Formula	System	Functional	Quadrupole coupling eQVzz/h of ¹¹⁵In [MHz]	Net spin on the atom (in its Voronoi cell) [electrons]
bixbyite In₂O₃	complex of substitutional Mo on the In site and substitutional Al on the In site, charge +2, spin 1/2, on the In site with 6 O at a mean 2.18 Å and the In site with 6 O at a mean 2.19 Å, about C1 symmetry, nucleus: In with 6 O at 2.12 to 2.38 Å, 3.35 Å from the atom with the most spin	DD-PBE0 on HSE06 geometries	-137	0.002